Task: estimate the HSE06//r2SCAN+rVV10 result for the removal of one surface atom as SiCl(g) on 4H-SiC(0001) with one H per top Si atom, after an uptake of 3.1 HCl nm⁻² (A = 0.98 nm² per surface cell) (remark: not checked against measurements; a rebuilt layer, which a real surface needn't reach; an upper bound; on the hexagonally stacked one of this polytype's two terraces).
Answer: removal energy (at the easiest site found, with any ligands taken from the surface) 8.65 eV

Task: estimate the RPBE//r2SCAN+rVV10 result for the removal of one surface atom as GeCl(g) on 6.3 O per nm² adsorbed on Ge(100)-(2×1) with both atoms of every dimer singly capped by Cl (A = 1.28 nm² per surface cell) (remark: not checked against measurements; a rebuilt layer, which a real surface needn't reach; an upper bound).
Answer: removal energy (at the easiest site found, with any ligands taken from the surface) 2.34 eV

Q: What does RPBE//r2SCAN+rVV10 give for the removal of one surface atom as SiCl4(g) on initially bare Si(111), with adatoms and rest atoms (2×2), after adsorbing 10.4 Cl per nm² (1.53 nm² cell) (remark: not checked against measurements; a rebuilt layer, which a real surface needn't reach; an upper bound)?
A: The removal energy (at the easiest site found, with any ligands taken from the surface) is -0.60 eV.

Task: estimate the r2SCAN+rVV10 result for the removal of one surface atom as TiCl4(g) on tetragonal SrTiO3(001) with TiO2 termination, initially bare, after uptake of 9.9 HCl/nm² (A = 1.21 nm² per surface cell) (remark: not checked against measurements; a rebuilt layer, which a real surface needn't reach; an upper bound).
Answer: removal energy (at the easiest site found, with any ligands taken from the surface) 3.82 eV